Calculated properties

Rh_5 cluster on monolayer MoS2, lowest form found, unreacted with the surface / PBEsol (remark: the same calculation in r2SCAN+rVV10 missed its lab check) / energy per atom to break the cluster up completely into isolated adatoms on the surface: 0.75 eV / E_detach (one atom to an isolated adatom): 1.04 eV / formation energy per atom relative to the bulk metal: 2.07 eV / per-atom atomization energy of the supported cluster, to free atoms and the bare surface: 4.60 eV
Mo_3 cluster on the clean Ti-terminated TiN(111) surface, lowest form found, unreacted with the surface / r2SCAN+rVV10 (remark: this method missed its lab check; the program warned about an electronic state; the slab's magnetism may be an artefact) / energy per atom to break the cluster up completely into isolated adatoms on the surface: 0.78 eV / E_detach (one atom to an isolated adatom): 0.90 eV / formation energy per atom relative to the bulk metal: 1.23 eV / per-atom atomization energy of the supported cluster, to free atoms and the bare surface: 4.76 eV